InAlN2 (R-3m) | DFT-PBEsol | calculated minimum direct energy gap 2.279 eV [measured: Al0.5In0.5N (alloy, wurtzite, P63mc): optical gap 2.56 eV (film, sputtered on sapphire, degenerate n-type 10^20-10^21 cm-3, Burstein-Moss shifted)]
NaCl-type indium monoselenide | PBEsol+D3 | N(E) within ~0.2 eV of E_F 0.462 states/eV per atom | Fermi-surface average of v_F 9.138 10⁵ m/s